Crystal; Symmetry; Method; Result
Cs2Zn3Te4; Ibam, orthorhombic; r2SCAN+rVV10; "shortest Zn–Te distance 2.64 Å; shortest Cs–Te distance 3.87 Å"
RaMoO3; P4/mmm, tetragonal; r2SCAN+U; "shortest Mo–O distance 2.01 Å; shortest Ra–O distance 2.90 Å"